triclinic C<sub>13</sub>H<sub>10</sub>O<sub>3</sub>S<sub>4</sub> (P-1) by r2SCAN+rVV10 shifted to the HSE06 gap => refractive index at long wavelengths 2.15, electronic permittivity 4.63, refractive index at 589 nm 1.73, birefringence at long wavelengths 1.014, birefringence at 589 nm 0.822, onset of direct absorption at 1 per μm 1.30 eV